crystal; space group; system; functional; result
Ba2SrCaO4; P2/m; +1.8% shear strain between [100] and [010]; DFT-PBEsol; "energy difference ΔE with respect to the unstrained lattice 0.781 meV/atom; σ_shear 0.781 GPa"
Cd2Si2PSbAs2; C2; -1% uniaxial strain along [010]; DFT-r2SCAN; "energy difference ΔE with respect to the unstrained lattice 0.495 meV/atom; uniaxial stress σ (positive in tension) -0.641 GPa"